First-principles data

Within r2SCAN, the magnesium nickel germanide MgNi₃Ge₂ [P6₃/mmc] is found to have a shear modulus G of 58 GPa and a tensile modulus of 150 GPa.
the platinum silicide Pt₄Si [Pbcm] was studied in r2SCAN, where its shear modulus G equals 38 GPa and its tensile modulus equals 109 GPa.
Mn2Pd3 [Cmmm] was studied in r2SCAN, where its shear modulus G equals 65 GPa and its tensile modulus equals 171 GPa.
hexagonal Co₃N was studied in r2SCAN, where its shear modulus G equals 96 GPa and its tensile modulus equals 248 GPa.
Within r²SCAN+rVV10, defect chalcopyrite CdGa₂Te₄ is found to have a shear modulus G of 18 GPa and a tensile modulus of 46 GPa.
BiScTe3 [R3m] was studied in r²SCAN+D4, where its shear modulus G equals 19 GPa and its tensile modulus equals 47 GPa.
Within r2SCAN, intermetallic La₂PtZn [P2₁/m] is found to have a shear modulus G of 13 GPa and a tensile modulus of 37 GPa.
the zirconium titanium nitride ZrTi₂N [Cmmm] was studied in r2SCAN, where its shear modulus G equals 96 GPa and its tensile modulus equals 237 GPa.
GaSiO3 [P-31m] was studied in r2SCAN, where its shear modulus G equals 80 GPa and its tensile modulus equals 205 GPa.
Within r²SCAN+U, the rubidium manganese fluoride Rb₂MnF₅ [P4/mmm] is found to have a shear modulus G of 13 GPa and a tensile modulus of 34 GPa.
Gd2MoO6 [C2/c] was studied in r²SCAN+U, where its shear modulus G equals 55 GPa and its tensile modulus equals 143 GPa.
BaAlGe₅O₂N₇ [P1] was studied in r2SCAN, where its shear modulus G equals 67 GPa and its tensile modulus equals 167 GPa.
V2GaC [P63/mmc] was studied in r2SCAN, where its shear modulus G equals 132 GPa and its tensile modulus equals 321 GPa.
Within r2SCAN, the hafnium nickel arsenide Hf₂NiAs [P2₁/m] is found to have a shear modulus G of 92 GPa and a tensile modulus of 232 GPa.
NiAs-type PdSb was studied in r2SCAN, where its shear modulus G equals 33 GPa and its tensile modulus equals 91 GPa.
intermetallic Fe₄Co [I4/mmm] was studied in r2SCAN, where its shear modulus G equals 93 GPa and its tensile modulus equals 240 GPa.
Within r²SCAN+rVV10, LiNbO2 [P63/mmc] is found to have a shear modulus G of 116 GPa and a tensile modulus of 284 GPa.
rock-salt ZrN [Fm3̄m] was studied in PBEsol, where its shear modulus G equals 159 GPa and its tensile modulus equals 400 GPa. When it is measured, the shear modulus is 157 GPa (cubic rocksalt) and the Young's modulus is 510 GPa (fcc).
Sr2FeH6 [Fm-3m] was studied in r2SCAN, where its shear modulus G equals 37 GPa and its tensile modulus equals 92 GPa.
Within r2SCAN, Cs₃OBr [Pm3̄m] is found to have a shear modulus G of 9 GPa and a tensile modulus of 23 GPa.
Within r2SCAN, Hf8C3N4 [C2/m] is found to have a shear modulus G of 174 GPa and a tensile modulus of 422 GPa.
Within r2SCAN, TmMnSi [Pnma] is found to have a shear modulus G of 62 GPa and a tensile modulus of 151 GPa.
Within r2SCAN, MoC [F-43m] is found to have a shear modulus G of 41 GPa and a tensile modulus of 115 GPa.
Within r²SCAN+rVV10, Tl₂GeS₃ [P1̄] is found to have a shear modulus G of 9 GPa and a tensile modulus of 24 GPa.
LiBeP [P4/nmm] was studied in r2SCAN, where its shear modulus G equals 46 GPa and its tensile modulus equals 112 GPa.
Within r²SCAN+rVV10, RbCu2I3 [Cmcm] is found to have a shear modulus G of 8 GPa and a tensile modulus of 22 GPa.
Within r²SCAN+rVV10, SrCaCl₂F₂ [P4/nmm] is found to have a shear modulus G of 31 GPa and a tensile modulus of 79 GPa.
intermetallic Ti₂Cu₃ [P4/nmm] was studied in PBEsol, where its shear modulus G equals 65 GPa and its tensile modulus equals 171 GPa.
intermetallic Ti₃Nb₁₃ [Amm2] was studied in r2SCAN, where its shear modulus G equals 24 GPa and its tensile modulus equals 67 GPa.
Within r2SCAN, intermetallic SrLaIn [Pnma] is found to have a shear modulus G of 21 GPa and a tensile modulus of 50 GPa.
the silver magnesium gallium selenide AgMgGaSe₃ [Cc] was studied in r2SCAN, where its shear modulus G equals 18 GPa and its tensile modulus equals 47 GPa.
ordered Ba₀.₇₅Sr₀.₂₅I₂ [I4/mmm] was studied in r2SCAN, where its shear modulus G equals 7 GPa and its tensile modulus equals 20 GPa.